YCoRu (Imma, #74) by DFT-r2SCAN → largest atom-resolved magnetic moment 1.67 μB, magnetization 0.00 T, spin polarization ratio at the Fermi energy (absolute value) 0.00 %, FM stabilisation energy against the most favourable competing order -19 meV per magnetic atom
FeTiO<sub>3</sub>F (P2<sub>1</sub>, #4) by r2SCAN+U → net spin moment 0.00 μB per atom
MnAu<sub>2</sub>Sn<sub>3</sub> (R-3c, #167) by DFT-r2SCAN → ΔH<sub>f</sub> -0.10 eV/atom
holmium oxide chloride (P4/ncc, #130) by r2SCAN+rVV10 → mass density 6.14 g/cm³, formation energy with respect to competing phases 51 meV/atom
AuHfTiO<sub>5</sub> (Cmmm, #65) by r2SCAN+U → ΔH<sub>f</sub> -2.68 eV/atom
BaNb<sub>2</sub>Co<sub>2</sub>As<sub>4</sub> (Imma, #74) by r2SCAN+rVV10 → atomic volume 20.5 A^3/atom
BaFeN3 (Cmcm) by the learned potential PET-OMATPES, at its own relaxed structure and not DFT's → volume after relaxation with a machine learning potential 14.89 A^3/atom, ML-potential energy of formation for structures optimised with the same potential -0.492 eV/atom, MLIP energy above competing phases (MLIP-relaxed structures) -28 meV/atom
Co2ClF3 (P2/m) by r2SCAN+U+rVV10 → ΔH<sub>f</sub> -1.99 eV/atom
ScNi<sub>2</sub>Pd<sub>4</sub> (Cmmm, #65) by DFT-PBEsol → atomic volume 13.8 A^3/atom
BaHfSeS<sub>2</sub> (P2<sub>1</sub>2<sub>1</sub>2<sub>1</sub>, #19) by r2SCAN+rVV10 → atomic volume 25.4 A^3/atom
RbNdTa2O6 (P-62c) by DFT-r2SCAN (remark: 4f levels left out) → calculated lowest direct bandgap 0.48 eV
iron platinum telluride (FePtTe₃) (Pc, monoclinic) by DFT-r2SCAN → atomic volume 27.8 A^3/atom
ZrRuO<sub>4</sub> (I4<sub>1</sub>md, #109) by DFT-HSE06 → largest atom-resolved magnetic moment 1.16 μB, magnetization 0.00 T, FM stabilisation energy against the most favourable competing order -85 meV per magnetic atom
ScS<sub>2</sub> (Pnma, #62), start: r²SCAN by derived from DFT (r2SCAN) → energy gap E<sub>g</sub> of the r²SCAN calculation used as input to G₀W₀ 1.69 eV
ZrTi2C (C2/m) by DFT-r2SCAN → net spin moment 0.00 μB per atom
ArSe<sub>2</sub> (P2, #3) by r2SCAN+rVV10 → atomic volume 34.6 A^3/atom